Computed values

* unsaturated bond on a Si atom bonded to three other Si atoms, close to the interface of Si₂N₂O on Si(001), 1.0 Å into the Si from interface 2, total charge 0, reaction: Si• + HF → Si-F + H: HSE06 (remark: one path at one site in one model; the released atom ends up bonded, not free; an end point may not be fully relaxed; not checked against measurements) energy difference between final and initial states, E_f − Ei -0.45 eV